When Br incorporated on the Se sublattice (5-fold site) in IrIn6Se2S in P1 (substitution level 1/6) is calculated with DFT (PBEsol), the substitution energy is -0.6 eV.

When Hg substituting for Ga in ScCu9Ga2 in C2/m (1 in 6) is calculated with BLYP (remark: doubtful: it includes the strain energy of another functional's geometry), the substitution energy is -0.2 eV.

When Ga incorporated on the Al sublattice in Y4AlS3 in Cmmm (substitution level 1/4) is calculated with PET-OMat-S (machine-learned potential), the substitution energy is -0.9 eV.

When Zn substituting for Ag in La5Ag in P4/mmm (1 in 4) is calculated with DFT (r2SCAN), the substitution energy is -0.1 eV.

When Co incorporated on the Ir sublattice in Mg6IrBi2 in P31m (substitution level 1/6) is calculated with r2SCAN+rVV10 (remark: doubtful), the substitution energy is 1.6 eV.

We ran r2SCAN+rVV10 on Nb incorporated on the Bi sublattice (site 1 of 2) in triclinic bismuth tantalate (substitution level 1/4) and found that its substitution energy is -1.5 eV.

When Tl incorporated on the In sublattice (site 2 of 2) in Mg12RhIn3 in P4/mmm (substitution level 1/6) is calculated with MACE-MPA-0 (machine-learned potential), the substitution energy is 0.2 eV.

When Ga substituting for In (site 2 of 2) in ScIn2CrO6 in R3 (1 in 8) is calculated with r2SCAN+rVV10 (remark: doubtful: it includes the strain energy of another functional's geometry), the substitution energy is -0.2 eV.

We ran PET-OMAD-S (machine-learned potential) on Se incorporated on the S sublattice in Zr3N2S in P63/mmc (substitution level 1/6) and found that its substitution energy is 0.9 eV.

When La incorporated on the Y sublattice in YCu2BiO2Se2 in P4mm (substitution level 1/4) is calculated with MS0 (remark: doubtful: it includes the strain energy of another functional's geometry), the substitution energy is 0.0 eV.

When Ga incorporated on the Al sublattice in Ru3Al2B2 in Cmmm (substitution level 1/10) is calculated with DFT (PBEsol), the substitution energy is 0.8 eV.

When Ir substituting for Co in Co2FeAl in Fm-3m (1 in 16) is calculated with TM (remark: doubtful: it includes the strain energy of another functional's geometry), the substitution energy is -0.2 eV.

When Sc substituting for Mg (4-fold site) in Mg3BN3 in P4/mmm (1 in 24) is calculated with OFR2, the substitution energy is -1.6 eV.

We ran r2SCAN+SOC on Hg incorporated on the Zn sublattice (next to 12 Zn) in TaZn7 in Fm-3m (substitution level 1/28) and found that its substitution energy is 0.4 eV.

We ran PET-OMAD-S (machine-learned potential) on Zn incorporated on the B sublattice in lithium borocarbide in P63/mmc (substitution level 1/18) and found that its substitution energy is 4.8 eV.

When Se incorporated on the Ti sublattice in beta-barium orthotitanate (substitution level 1/4) is calculated with MACE-MPA-0 (machine-learned potential), the substitution energy is 7.5 eV.

We ran SevenNet-l3i5 (machine-learned potential) on Ge incorporated on the Sb sublattice (site 2 of 2) in Rb3KAg2Sb2 in Pm (substitution level 1/8) and found that its substitution energy is 1.5 eV.

When Pt incorporated on the Pd sublattice (next to 2 Au and 10 Pd) in Pd7Au in Fm-3m (substitution level 1/28) is calculated with DFT (LDA) (remark: doubtful: it includes the strain energy of another functional's geometry), the substitution energy is 0.0 eV.

We ran hybrid DFT (HSE06) on Ga incorporated on the B sublattice in Nb3B2 in P4/mbm (substitution level 1/12) and found that its substitution energy is 1.9 eV.

We ran r2SCAN+rVV10 on Mg incorporated on the Zn sublattice in Sr3ZnN in R-3m (substitution level 1/7) and found that its substitution energy is 0.2 eV.

When Hg incorporated on the Zn sublattice in Mg2ZnO3 in P42/mmc (substitution level 1/8) is calculated with DFT (PBEsol), the substitution energy is 2.6 eV.

We ran hybrid DFT (HSE06) on Zr substituting for Y in Y2AuIn8 in Cmmm (1 in 6) (remark: doubtful: it includes the strain energy of another functional's geometry) and found that its substitution energy is 1.3 eV.

We ran PET-MAD-S 1.6+D3(BJ) (machine-learned potential) on Ag substituting for Cu (site 1 of 2) in Cu3PSe4 in Pmn21 (1 in 12) and found that its substitution energy is 0.2 eV.

When N incorporated on the C sublattice (next to 3 Nb and 2 Ta) in TaNbC2 in P-6m2 (substitution level 1/16) is calculated with hybrid DFT (HSE06) (remark: doubtful: it includes the strain energy of another functional's geometry), the substitution energy is -1.0 eV.